DFT results

[PET-OMat-S (machine-learned potential)] PdNi2Al (P4/mmm) (remark: without LO-TO splitting): highest phonon wavenumber at q = 0 (without LO–TO splitting) = 303 cm⁻¹
[rVV10] SiHBr3 (P63), at 8 GPa (remark: without LO-TO splitting): highest phonon wavenumber at q = 0 (without LO–TO splitting) = 2324 cm⁻¹
[SevenNet-l3i5+D3(BJ) (machine-learned potential)] monoclinic KBrI₆ (C2/m, monoclinic) (remark: without LO-TO splitting): highest phonon wavenumber at q = 0 (without LO–TO splitting) = 178 cm⁻¹
[HSE06 hybrid DFT] tetragonal HfNbZn₆ (P4/mmm, tetragonal) (remark: without LO-TO splitting): highest phonon wavenumber at q = 0 (without LO–TO splitting) = 227 cm⁻¹
[MACE-MPA-0 (machine-learned potential)] MnCo2Ir2ZnGa2 (P4mm) (remark: without LO-TO splitting): highest phonon wavenumber at q = 0 (without LO–TO splitting) = 245 cm⁻¹
[SevenNet-0 (machine-learned potential)] rhombohedral Lu₃InO₆ (R3̄, rhombohedral) (remark: without LO-TO splitting): highest phonon wavenumber at q = 0 (without LO–TO splitting) = 600 cm⁻¹
[PET-OMat-S+D3(BJ) (machine-learned potential)] monoclinic C₆H₁₅N₃O₇ (P2₁, monoclinic), P = 3 GPa (remark: without LO-TO splitting): highest phonon wavenumber at q = 0 (without LO–TO splitting) = 3373 cm⁻¹
[PBEsol+D3(BJ)] hexagonal SrGa₂ (P6/mmm, hexagonal), ε = +4.5% along [11̄00], all other strain components zero (remark: without LO-TO splitting): highest phonon wavenumber at q = 0 (without LO–TO splitting) = 223 cm⁻¹
[r²SCAN+D3(BJ)] CH3N3O2Se (P-1), at 6 GPa (remark: without LO-TO splitting): highest phonon wavenumber at q = 0 (without LO–TO splitting) = 3232 cm⁻¹
[HSE06 hybrid DFT] YCoMn (Pmma) (remark: without LO-TO splitting): highest phonon wavenumber at q = 0 (without LO–TO splitting) = 412 cm⁻¹
[MACE-MPA-0 (machine-learned potential)] orthorhombic Co₂NiRuAl₄ (Pmm2, orthorhombic) (remark: without LO-TO splitting): highest phonon wavenumber at q = 0 (without LO–TO splitting) = 374 cm⁻¹
[SevenNet-l3i5 (machine-learned potential)] Ta2MoPd9 (P4/mmm) (remark: without LO-TO splitting): highest phonon wavenumber at q = 0 (without LO–TO splitting) = 190 cm⁻¹
[SevenNet-0 (machine-learned potential)] rhombohedral Na₂MgZnF₆ (R3, rhombohedral) (remark: without LO-TO splitting): highest phonon wavenumber at q = 0 (without LO–TO splitting) = 478 cm⁻¹
[MACE-MPA-0 (machine-learned potential)] cubic ScNbCo₄ (F4̄3m, cubic) (remark: without LO-TO splitting): highest phonon wavenumber at q = 0 (without LO–TO splitting) = 303 cm⁻¹
[SevenNet-l3i5 (machine-learned potential)] orthorhombic TaNbIr (Fmmm, orthorhombic) (remark: without LO-TO splitting): highest phonon wavenumber at q = 0 (without LO–TO splitting) = 208 cm⁻¹
[rVV10] monoclinic C₂H₆Cd (P2₁/c, monoclinic) (remark: without LO-TO splitting): highest phonon wavenumber at q = 0 (without LO–TO splitting) = 3055 cm⁻¹
[PET-OMAD-S (machine-learned potential)] orthorhombic Zn₂PAs₃ (Cmc2₁, orthorhombic) (remark: without LO-TO splitting): highest phonon wavenumber at q = 0 (without LO–TO splitting) = 375 cm⁻¹
[PET-MAD-S 1.6+D3(BJ) (machine-learned potential)] orthorhombic ScNbF₈ (Amm2, orthorhombic) (remark: without LO-TO splitting): highest phonon wavenumber at q = 0 (without LO–TO splitting) = 721 cm⁻¹
[DFT (PBEsol)] cubic LuCu₆Se₈ (Fm3̄m, cubic) (remark: without LO-TO splitting): highest phonon wavenumber at q = 0 (without LO–TO splitting) = 240 cm⁻¹
[HSE06 hybrid DFT] cubic ZrGa₁₂ (Fm3̄m, cubic) (remark: without LO-TO splitting): highest phonon wavenumber at q = 0 (without LO–TO splitting) = 320 cm⁻¹
[PET-MAD-S 1.6 (machine-learned potential)] hexagonal LiNbTe₂ (P6₃/mmc, hexagonal) (remark: without LO-TO splitting): highest phonon wavenumber at q = 0 (without LO–TO splitting) = 266 cm⁻¹
[GFN1-xTB (tight binding)] trigonal InGa₂Al₃P₆ (P3m1, trigonal) (remark: without LO-TO splitting): highest phonon wavenumber at q = 0 (without LO–TO splitting) = 399 cm⁻¹
[r2SCAN meta-GGA] tetragonal LiCd₂AlTe₄ (I4̄2m, tetragonal) (remark: without LO-TO splitting): highest phonon wavenumber at q = 0 (without LO–TO splitting) = 310 cm⁻¹
[EAM (force field)] orthorhombic Pt₅Cu₇ (Cmmm, orthorhombic) (remark: without LO-TO splitting): highest phonon wavenumber at q = 0 (without LO–TO splitting) = 253 cm⁻¹